1. amorphous InGaZnO4 of low density (4.75 g/cm³), defect-free: r2SCAN (remark: such values missed their lab check; a learned potential made the glass) mean size of the quadrupole coupling C_Q of ⁶⁷Zn (highest of 8 quenched samples) 32.3 MHz, scatter (1σ) of the mean size of the quadrupole coupling C_Q of ⁶⁷Zn (over 8 quenched samples) 2.6 MHz, mean size of the quadrupole coupling C_Q of ⁷¹Ga (mean over 8 quenched samples) 17.5 MHz, mean size of the quadrupole coupling C_Q of ⁷¹Ga (lowest of 8 quenched samples) 16.2 MHz, mean size of the quadrupole coupling C_Q of ⁷¹Ga (highest of 8 quenched samples) 18.7 MHz, scatter (1σ) of the mean size of the quadrupole coupling C_Q of ⁷¹Ga (over 8 quenched samples) 0.9 MHz